Crystal	Symmetry	Method	min. optical phonon freq. at Γ (imag. as negative) [cm⁻¹]
Mg₂RhAl₃	No. 166	DFT-HSE06	99.22
CoInAl₄	No. 6	MACE-MPA-0 (machine-learned potential)	66.32
VCrNi12In2	I4/mmm	PET-OMat-S (machine-learned potential)	83.04
Fe₂PdAlC	No. 123	DFT-PBEsol	76.29
PuPt2	Fd-3m	MACE-MPA-0 (machine-learned potential)	49.79
YV₄Cu₃O₁₂	No. 204	PET-OMat-S (machine-learned potential)	90.42
RhCu₅	No. 155	PET-OMat-S (machine-learned potential)	99.21
Cd3Zn2Se4Te	Imm2	Stillinger-Weber (force field)	58.73